Calculated properties

TeSe$_2$ (C2), holes in the valence band by HSE06+SOC => peak relaxation-time-normalized power factor at 300 K 30 ×10¹⁰ W/(m K² s), peak relaxation-time-normalized power factor at 600 K 73 ×10¹⁰ W/(m K² s), peak relaxation-time-normalized power factor at 900 K 110 ×10¹⁰ W/(m K² s)
HgBeTe2 (I-42d), p-type carriers by HSE06+SOC => peak relaxation-time-normalized power factor at 300 K 5.6 ×10¹⁰ W/(m K² s), peak relaxation-time-normalized power factor at 600 K 16 ×10¹⁰ W/(m K² s), peak relaxation-time-normalized power factor at 900 K 31 ×10¹⁰ W/(m K² s)
SrP$_3$ (C2/m), n-type carriers by HSE06+SOC => peak relaxation-time-normalized power factor at 300 K 4.7 ×10¹⁰ W/(m K² s), peak relaxation-time-normalized power factor at 600 K 18 ×10¹⁰ W/(m K² s), peak relaxation-time-normalized power factor at 900 K 37 ×10¹⁰ W/(m K² s)
KNaGeO$_3$ (Pna2$_1$), holes in the valence band by r2SCAN+SOC (remark: The holes are so heavy that they may hop rather than move in bands, which the calculation assumes) => peak relaxation-time-normalized power factor at 300 K 13 ×10¹⁰ W/(m K² s), peak relaxation-time-normalized power factor at 600 K 15 ×10¹⁰ W/(m K² s), peak relaxation-time-normalized power factor at 900 K 14 ×10¹⁰ W/(m K² s)
Na$_3$AuO$_2$ (P4$_2$/mnm), holes in the valence band by r2SCAN+SOC (remark: The holes are so heavy that they may hop rather than move in bands, which the calculation assumes) => peak relaxation-time-normalized power factor at 300 K 3.2 ×10¹⁰ W/(m K² s), peak relaxation-time-normalized power factor at 600 K 3.5 ×10¹⁰ W/(m K² s), peak relaxation-time-normalized power factor at 900 K 3.4 ×10¹⁰ W/(m K² s)
Nb$_2$NiRuSn$_2$ (I$\bar{4}$2d), holes in the valence band by HSE06+SOC => peak relaxation-time-normalized power factor at 300 K 20 ×10¹⁰ W/(m K² s), peak relaxation-time-normalized power factor at 600 K 51 ×10¹⁰ W/(m K² s), peak relaxation-time-normalized power factor at 900 K 70 ×10¹⁰ W/(m K² s)
Bi2MgF12 (P-1), holes by r2SCAN+SOC (remark: The holes are so heavy that they may hop rather than move in bands, which the calculation assumes) => peak relaxation-time-normalized power factor at 300 K 5.8 ×10¹⁰ W/(m K² s), peak relaxation-time-normalized power factor at 600 K 6.9 ×10¹⁰ W/(m K² s), peak relaxation-time-normalized power factor at 900 K 6.5 ×10¹⁰ W/(m K² s)
CsCu$_2$ICl$_2$ (P2$_1$/m), holes in the valence band by r2SCAN+SOC => peak relaxation-time-normalized power factor at 300 K 4.7 ×10¹⁰ W/(m K² s), peak relaxation-time-normalized power factor at 600 K 5.0 ×10¹⁰ W/(m K² s), peak relaxation-time-normalized power factor at 900 K 5.2 ×10¹⁰ W/(m K² s)